{"formula": "a-HfO2 slab with 6.7 surface OH per nm²", "case": "reaction O-H* + Hf(MeCp)2Me(OMe) → O-Hf(MeCp)2Me* + MeOH (Hf(MeCp)2Me(OMe) = methoxo(methyl)bis(methylcyclopentadienyl)hafnium) at a full inhibitor layer of acetylacetone (enol) (bound by Hacac + OH* → C5H7O2* + H2O; 3.3 per nm²), 1.19 nm² cell, gas at 10 Pa", "xc": "transition-state theory on r2SCAN+rVV10", "remark": "not checked against measurements; a higher saddle may lie on the way; a lower path may exist; a spectator ligand has slipped on or left its metal; a surface atom is drawn up, over an unknown barrier; an unconfirmed saddle; one patch of a glass that a learned potential made; with estimated vibrations", "lg(A/s⁻¹) for the forward reaction of the adsorbed reactant, T = 250 °C": 10.8, "log10 of the surface reaction rate constant relative to the adsorbed state, k in s⁻¹, T = 250 °C": -21.0}
{"formula": "pristine Ru(0001)", "case": "reaction [C4H9S]* + MoCl5 → Cl* + [C4H9S]MoCl4 at a full inhibitor layer of butanethiol (bound by BuSH → C4H9S* + ½ H2; 5.7 per nm²), less one molecule per cell,, 1.57 nm² cell, gas at 10 Pa", "xc": "transition-state theory on r2SCAN+rVV10", "remark": "not checked against measurements; from a constrained structure, not a true saddle; the adsorbed precursor is ionized, so this holds only at about one per cell; the top may be a constrained point on the way into the layer; with estimated vibrations", "lg(A/s⁻¹) for the forward reaction of the adsorbed reactant, T = 400 °C": 12.2, "log10 of the surface reaction rate constant relative to the adsorbed state, k in s⁻¹, T = 400 °C": 8.4}
{"formula": "pristine Cu(111)", "case": "reaction Hf(OtBu)4 → Hf(OtBu)3* + OtBu* (Hf(OtBu)4 = tetrakis(tert-butoxo)hafnium) at a full inhibitor layer of 3-hexyne (bound by hexyne → C6H9* + ½ H2; 2.7 per nm²), less one molecule per cell,, 1.48 nm² cell, gas at 10 Pa", "xc": "transition-state theory on r2SCAN+rVV10", "remark": "not checked against measurements; the inhibitors move aside, over an unknown barrier; with estimated vibrations", "lg(A/s⁻¹) for the forward reaction of the adsorbed reactant, T = 250 °C": 12.7, "log10 of the surface reaction rate constant relative to the adsorbed state, k in s⁻¹, T = 250 °C": -9.2}
{"formula": "a-SiO2 slab with 4.1 surface OH per nm²", "case": "reaction O-H* + Hf(NMe2)4 → O-Hf(NMe2)3* + HNMe2 (Hf(NMe2)4 = tetrakis(dimethylamido)hafnium) at a full inhibitor layer of butanoic acid (bound by nPrCOOH + OH* → C4H7O2* + H2O; 3.4 per nm²), less one molecule per cell,, 1.45 nm² cell, gas at 10 Pa", "xc": "transition-state theory on r2SCAN+rVV10", "remark": "not checked against measurements; from a constrained structure, not a true saddle; one patch of a glass that a learned potential made; the slab has a lower form; the true top may be higher; with estimated vibrations", "lg(A/s⁻¹) for the forward reaction of the adsorbed reactant, T = 250 °C": 13.1, "log10 of the surface reaction rate constant relative to the adsorbed state, k in s⁻¹, T = 250 °C": 10.8}
{"formula": "pristine W(110)", "case": "reaction [S]* + HfCp(NMe2)3 → NMe2* + [S]Hf(C5H5)(NMe2)2* (HfCp(NMe2)3 = (cyclopentadienyl)tris(dimethylamido)hafnium) at a full inhibitor layer of benzenethiol (bound by PhSH → C6H5* + S* + ½ H2; 2.0 per nm²), 1.48 nm² cell, gas at 10 Pa", "xc": "transition-state theory on r2SCAN+rVV10", "remark": "not checked against measurements; from a constrained structure, not a true saddle; with estimated vibrations", "lg(A/s⁻¹) for the forward reaction of the adsorbed reactant, T = 250 °C": 8.2, "log10 of the surface reaction rate constant relative to the adsorbed state, k in s⁻¹, T = 250 °C": -10.3}
{"formula": "Cu2O(100) with 5.6 bridging OH/nm² (model of native copper oxide)", "case": "reaction Hf(NMe2)4 → Hf(NMe2)3* + NMe2* (Hf(NMe2)4 = tetrakis(dimethylamido)hafnium) at a full inhibitor layer of aniline (bound by aniline + OH* → C6H6N* + H2O; 4.2 per nm²), less one molecule per cell,, 1.43 nm² cell, gas at 10 Pa", "xc": "transition-state theory on r2SCAN+rVV10", "remark": "not checked against measurements; from a constrained structure, not a true saddle; the top may be a constrained point on the way into the layer; with estimated vibrations", "lg(A/s⁻¹) for the forward reaction of the adsorbed reactant, T = 250 °C": 8.8, "log10 of the surface reaction rate constant relative to the adsorbed state, k in s⁻¹, T = 250 °C": -10.7}
{"formula": "a-Si3N4 with an areal density of 4.3 per nm² for NH2 and 4.3 per nm² for NH", "case": "reaction [C2F3O2]* + MoCl5 → Cl* + [C2F3O2]MoCl4 at a full inhibitor layer of CF3COOH (bound by CF3COOH + NH2* → C2O2F3* + NH3; 3.4 per nm²), 1.16 nm² cell, gas at 10 Pa", "xc": "transition-state theory on r2SCAN+rVV10", "remark": "not checked against measurements; its edge-sharing tetrahedra may be unusually reactive; one patch of a glass that a learned potential made; the slab has a lower form; with estimated vibrations", "lg(A/s⁻¹) for the forward reaction of the adsorbed reactant, T = 400 °C": 10.7, "log10 of the surface reaction rate constant relative to the adsorbed state, k in s⁻¹, T = 400 °C": -4.5}
{"formula": "pristine Mo(110)", "case": "reaction Mo(PhEt)2 → C16H19Mo* + H* (by C-H scission; Mo(PhEt)2 = bis(ethylbenzene)molybdenum) at a full inhibitor layer of acetylacetone (enol) (bound by Hacac → C5H7O2* + ½ H2; 3.3 per nm²), 1.54 nm² cell, gas at 10 Pa", "xc": "transition-state theory on r2SCAN+rVV10", "remark": "not checked against measurements; with estimated vibrations", "lg(A/s⁻¹) for the forward reaction of the adsorbed reactant, T = 250 °C": 12.5, "log10 of the surface reaction rate constant relative to the adsorbed state, k in s⁻¹, T = 250 °C": -6.7}